DFT results

At the DFT-LDA level, monoclinic V₂Ru₃Ir₃ [No. 6] shows a density of states within about 0.4 eV of the Fermi level of 0.972 states/eV per atom.
According to GGA-PBEsol, a neutral Sn vacancy (site 1 of 2) in CaSn2Bi2 [Cmcm] (30-atom cell, from the pure elements) has a formation energy of 0.61 eV.
At the SOGGA11 level, Au substituting for P in CuPN2 [I-42d] (1 in 8) (remark: doubtful: it includes the strain energy of another functional's geometry) shows a substitution energy of 6.65 eV.
According to GGA-PBEsol, the (001) surface of MoCo2 [Cmcm] (4.1 Å film) has a magnetic moment of 0.21 μB per atom.
According to HSE06 hybrid DFT, Ni_Pd in half-Heusler ZrPdGe [No. 216] (1 out of 16) has a calculated widest gap near the Fermi level of 0.817 eV and a calculated gap between filled and empty levels of 0.817 eV.
According to r2SCAN+D3(BJ), a nanosheet of trigonal PoBiBr [No. 156] (thickness 1 layer) has an electron effective mass of 0.14 electron masses.
According to HISS, a (001)-oriented surface of cubic AgAl [No. 227] (8.0 Å slab) has a density of states within about 0.2 eV of the Fermi level of 0.342 states/eV per atom.
At the PET-OMat-S (machine-learned potential) level, Pt4MgGa5 [Cm] shows a volume of 17.1 Å³ per atom.
At the r2SCAN meta-GGA level, a (110)-oriented surface of cubic CaYPt₂ [No. 225] (4.9 Å slab) shows a work function of 2.77 eV.
At the GGA-PBEsol level, neutral V_Pt (site 1 of 4) in tetragonal Ca₂Pt₇GaP₃ [No. 119] (26-atom supercell) shows a density of states within about 0.4 eV of the Fermi level of 0.348 states/eV per atom.
At the r2SCAN+SOC level, a (100)-oriented surface of tetragonal CaRhP [No. 109] (8.2 Å slab) (remark: doubtful: it includes the strain energy of another functional's geometry) shows a surface energy of 1.21 J/m².
According to rev-vdW-DF2, neutral Vac_Te (site 4 of 4) in orthorhombic Mo₂VReTe₈ [No. 44] (24-atom supercell) (remark: doubtful: the moment doesn't fit the electron count, so bands are partly filled on this k-mesh) has a net spin moment of the cell of 0.773 μB and a largest spin moment on one atom of 0.702 μB.
At the PET-OMAD-S (machine-learned potential) level, MgPd6Zn5 [Cmmm] shows a volume of 14.0 Å³ per atom.
According to r2SCAN meta-GGA, B2TeSeS2 [P-1] has a mean electronic relative permittivity of 4.539 and a long-wavelength refractive index (mean over directions) of 2.131.
At the r2SCAN meta-GGA level, neutral V_Y in tetragonal La₂YPt₂ [No. 127] (30-atom simulation cell, with respect to the elemental phases) shows a formation energy of 1.09 eV.
According to GGA-PBEsol, In substituting for Ga (2-fold site) in FeGa5 [I4/mcm] (1 in 20) has a lattice constant a of 6.269 Å, a lattice constant c of 9.650 Å and a mean distance from the doped site to its 2 nearest neighbours of 2.510 Å.
According to HISS, a slab cut parallel to the (110) plane of MgTaPt₂ (t ≈ 12 Å, outermost Mg atoms replaced with Cd) has a work function of 4.72 eV.
According to HSE06 hybrid DFT, a sheet of MnS2 [R-3m] (4 layers) has an ionization energy of 5.98 eV.
At the DFT-LDA level, neutral Agᵢ in rhombohedral Ca₃Y₃AgS₈ [No. 166] (30-atom simulation cell, with respect to the elemental phases) (remark: doubtful: it includes the strain energy of another functional's geometry) shows a formation energy of -0.25 eV.
At the HSE12 level, a nanosheet of rhombohedral HfSe₂ (hafnium(IV) selenide) [No. 166] (thickness 1 layer) shows an electron affinity of 4.74 eV.
At the DFT-LDA level, Cr3Si-type Mo₃Al shows a density of states within about 0.4 eV of the Fermi level of 0.450 states/eV per atom.
At the PET-OMAD-S (machine-learned potential) level, hexagonal WMo₃Ru₄ [No. 187] shows a shear modulus (Hill average) of 94.75 GPa, a Young's modulus (Hill average) of 258.0 GPa, an elastic constant C11 of 419.3 GPa, an elastic constant C12 of 285.2 GPa, an elastic constant C13 of 208.4 GPa and an elastic constant C33 of 549.1 GPa.
At the HISS level, Te substituting for Zn in ZnGeO3 [Pnma] (1 in 8) shows a calculated widest gap near the Fermi level of 3.473 eV and a calculated gap between filled and empty levels of 3.473 eV.
At the r2SCAN meta-GGA level, In substituting for Sn in BaCrSn2F8 [P-1] (1 in 6) shows a net spin moment of the cell of 11 μB and a largest spin moment on one atom of 3.130 μB.